First-principles data

r²SCAN run on NiPtO3 (R-3) (remark: not the ground state) finished: formation energy from the elements = -0.84 eV per atom
GGA-PBEsol run on Fe8Pt3Ni (Pmmm), neutral platinum vacancy (VPt) (next to 10 Fe and 2 Ni), supercell size: 48 atoms, reference: pure elements finished: ΔE_f = 2.91 eV
GGA-PBEsol run on Mg2Pb3Se3TeS (Imm2) finished: harmonic average of the effective mass of holes over crystal directions = 0.163 m_0, median of the energy distribution of optical transitions = 2.847 eV
r²SCAN run on BaAgSi, (11-20) film, about 11 Å thick (on the ordered crystal's own axes), with Zn for the outermost Ag finished: work function = 3.07 eV
r²SCAN run on BaPt2CuGa4 (R-3m), neutral oxygen interstitial defect (O_i), 32 atoms/cell finished: density of states within about 0.4 eV of the Fermi energy = 0.364 states/eV per atom
r2SCAN+rVV10 run on SrFeRuO6 (P312) (remark: doubtful: the gap is so narrow that the bands may be inverted) finished: harmonic average of the effective mass of holes over crystal directions = 3.354 m_0
r²SCAN run on TaMoN2 (P-3m1), (11-20) face, 5.7 Å thin film finished: density of states within about 0.2 eV of the Fermi energy = 0.501 states/eV per atom
r2SCAN+SOC run on VMn2As (Fm-3m), Ge substituting for As, 1 in 8 finished: density of states within about 0.4 eV of the Fermi energy = 0.437 states/eV per atom